hexagonal ReSSe [P6̄m2] by PBE+D3(BJ) (remark: without LO-TO splitting) => maximum zone-center phonon frequency (no LO-TO splitting) 343 cm⁻¹
stishovite (silicon(IV) oxide) [P4₂/mnm] by WC (remark: doubtful: it includes the strain energy of another functional's geometry) => energy relative to the C2/c phase 72.27 meV/atom
rhombohedral AlInGa₂O₆ [R3] by PBE => ΔEf -2.02 eV/atom
Fe2Co2PtNi3 [P4mm], -1% uniaxial strain along [001] by PBE => density of states within about 0.2 eV of the Fermi energy 0.695 states/eV per atom, spin polarization P close to the Fermi level -51.59 %, maximum local spin moment 2.912 μB, strain energy 0.588 meV/atom, axial stress under uniaxial loading (tensile positive) -1.526 GPa